Computed values

Within RPBE on rescaled r²SCAN geometries, cleavage through a sheet of Ga on Ru sites in the (0001) plane of Ru (P6_3/mmc) (Ga areal density 3.95 nm⁻², i.e. 1 per 4 in-plane primitive cells, uncharged cell, interlayer spacing 2.13 Å at the cut) (remark: not checked against measurements; may be of another magnetic state) is found to have a change in rigid work of separation per Ga atom relative to the pure crystal of -1.27 eV, an ideal cleavage strength (rigid separation, estimated at the opening where the r2SCAN stress peaks) of 30.2 GPa and a relative change in peak traction compared with the pure crystal, estimated at the r2SCAN peak opening of -13.6 %.